DFT results

Ta$_{13}$W$_{3}$ in Amm2 was studied in HSE03, where its density of states within about 0.4 eV of the Fermi level equals 0.999 states/eV per atom.

Within LDA, Y substituting for La in LaCoO3 in R-3c (1 in 8) is found to have a calculated gap between filled and empty levels of 0.000 eV.